DFT results

* α-cristobalite SiO2(101) with 4.9 single silanols per nm², reaction O-Hf(NEtMe)3* + H2Se → O-Hf(NEtMe)2(SeH)* + HNEtMe (co-reactant's ligand exchange; following O-H* + Hf(NEtMe)4 → O-Hf(NEtMe)3* + HNEtMe; the grafted Hf is bonded to one O and one OH of the surface), 1.63 nm² cell: RPBE//r2SCAN+rVV10 (remark: not checked against measurements) adsorption energy before reaction (negative if bound) 0.16 eV, reaction energy (from the separated reactants to the separated products, at the best site found) -1.04 eV
* otherwise hydrogen-covered silicon (111) surface, reaction B2H6(g) → BH3* + BH3(g) (dissociative adsorption) at two neighbouring top atoms (bare Si and bare Si), 1.15 nm² cell: r2SCAN+rVV10 (remark: not checked against measurements) adsorption energy before reaction (negative if bound) -0.27 eV, reaction energy (from the separated reactants to the separated products) 0.88 eV